Computed values

1. hexagonal La2O3 [P-3m1], Ge on La's site next to N on O's site, charge +1, spin 1/2, on the O site with 4 La at a mean 2.39 Å, about C1 symmetry, nucleus: La with 7 O at 2.40 to 2.75 Å, 4.98 Å from the atom with the most spin: HSE06 (remark: this charge is never the stable one; the isotropic part lacks core polarization) isotropic HFCC for lanthanum-139 22.6 MHz, anisotropic ¹³⁹La hyperfine coupling constant b (A∥ = a + 2b) 5.86 MHz